{"formula": "Ga3P2Sb", "sg": "Cm", "xc": "GGA-PBEsol", "atomic volume [Å³/atom]": 22.6}
{"formula": "Al₃Co₃Nb₂TaLi₃", "sg": "Imm2", "xc": "r²SCAN", "atomic volume [Å³/atom]": 12.9}